{"formula": "alpha-quartz silica", "case": "As-on-Si substitution paired with a B-on-Si substitution, charge -1, spin 1/2, about C1 symmetry, nucleus: O with 1 Si at 1.60 Å and 1 As at 1.89 Å, 1.89 Å from the atom with the most spin", "xc": "HSE06 hybrid DFT", "remark": "this charge is never the stable one", "local p-channel spin population (PAW-sphere projection) [electrons]": 0.179}